Calculated properties

Q: What does r2SCAN meta-GGA give for PtAu (R-3m)?
A: The volume per atom is 16 Å3/atom.

Q: What does LAK give for InSc2AlO6 (R3) (+1.5% biaxial strain in the (0001) plane) (remark: doubtful: it includes the strain energy of another functional's geometry)?
A: The E$_{strain}$ is -10.72 meV atom⁻¹.

Q: What does r2SCAN meta-GGA give for GaAlN2 (R-3m) (on the lattice of ScAlN2)?
A: The softest optical mode frequency at q = 0 (negative if unstable) is 109.6 cm-1.

Q: What does r2SCAN meta-GGA give for SnZnO2 (R-3m)?
A: The calculated bandgap energy is 0.0 eV.

Q: What does DFT (PBE) give for Ca$_{2}$ZrSnO$_{6}$ (P4/mmm, no. 123) (remark: without LO-TO splitting)?
A: The top zone-centre optical mode is 789 cm-1.

Task: estimate the HSE06@PBE result for InAl3P2As2 (Pmm2) (on the lattice of GaAl3P2As2).
Answer: calculated smallest direct gap 1.994 eV

Q: What does PET-MAD-S 1.6 (machine-learned potential) give for CsPbBr$_{2}$Cl (P4/mmm, no. 123) ((110) biaxial strain, ε = -2%)?
A: The volume per atom is 39 Å3/atom.

Q: What does PET-OMat-S+D3(BJ) (machine-learned potential) give for WV$_{2}$MoO$_{10}$ (P$\bar{4}$, no. 81) (+2% strain along the [100] axis, no transverse cell relaxation)?
A: The E$_{strain}$ is 2.052 meV atom⁻¹ and the uniaxial stress σ (positive in tension) is 2.520 GPa.

Q: What does rev-vdW-DF2 give for In3GaSe2S2 (P3m1)?
A: The calculated bandgap energy is 0.2 eV.

Q: What does DFT (PBE) give for Cs$_{2}$Na$_{2}$Sb$_{2}$O$_{5}$ (Cm, no. 8) (under biaxial strain of +2% in the (010) plane, other dimensions fixed)?
A: The average nearest-neighbor distance ⟨d$_{NN}$⟩ is 2.203 Å, the distance from oxygen to the closest atom in its first coordination shell is 1.932 Å and the largest O–ligand distance in the first coordination shell is 2.112 Å.

Q: What does DFT-LDA give for Y$_{3}$InN$_{4}$ (R$\bar{3}$m, no. 166)?
A: The calculated smallest direct gap is 1.326 eV.

Q: What does vdW-DF-C09 give for WV3O8 (C2/m) (remark: doubtful: it includes the strain energy of another functional's geometry)?
A: The formation enthalpy is -2.7 eV atom⁻¹.